Calculated properties

- orthorhombic PNF2 (Cmc2_1, #36): optB86b-vdW total magnetic moment per atom 0.00 μB/atom